Calculated properties

[a mean-field microkinetic model on rev-vdW-DF2 (worse than guessing on published processes)] thermal ALD of W on W(110) from WF6, then SiH4, doses: 10 Pa for 2 s then 100 Pa for 10 s, with 5 s purges (remark: this model missed its lab check; some by-products' volatility is assumed; rests on which adsorbates are assumed to crowd each other; the film may be impure): T_min of the ALD window (scan range 50–400 °C) = 125 °C, upper temperature limit of the ALD window (scanned from 50 to 400 °C) = 400 °C
[a mean-field microkinetic model on rev-vdW-DF2 (worse than guessing on published processes)] thermal ALD of Rh on Rh(100) from Rh(acac)(cod), then HCOOH, doses: 10 Pa for 2 s then 100 Pa for 10 s, with 5 s purges, acac: acetylacetonate, cod: 1,5-cyclooctadiene (remark: this model missed its lab check; the model has no sink for the precursor's carbon, so any that stays limits growth; rests on which adsorbates are assumed to crowd each other; the precursor may go on decomposing, so the real window may end far lower; the film may be impure): T_min of the ALD window (scan range 50–400 °C) = 400 °C